Simulation summary

formula, symmetry, system, theory, computed band gap [eV]
tetragonal Cs2BaSrTe2F2, P4mm, -, DFT (LDA), 1.08
cobalt aluminum silicide Co2AlSi, -, "(110) slab, about 8 Å thick (on the ordered crystal's own axes), with Ga for the outermost Al", HISS, 0.00